Computed values

[DFT (PBEsol)] tetragonal Ni3 Pd1 Si4 (space group I4mm): enthalpy of formation = -0.52 eV per atom
[r2SCAN meta-GGA] rhombohedral Au2 C1 Ti2 (space group R-3m): enthalpy of formation = -0.65 eV per atom
[SOGGA11] monoclinic Ba3 O8 Sr3 Zr1 (space group C2/m): enthalpy of formation = -2.38 eV per atom
[SCAN+rVV10] monoclinic Ag3 P1 S2 Te2 (space group Pc) (remark: doubtful: it includes the strain energy of another functional's geometry): enthalpy of formation = -0.09 eV per atom